Task: estimate the HSE result for In3CrNi2O6 (#12) (remark: doubtful: the reference from which the result counts may be unsound).
Answer: excess enthalpy over a mechanical mixture of R-3m InCrO2 and R-3m InNiO2 -2.730 meV per atom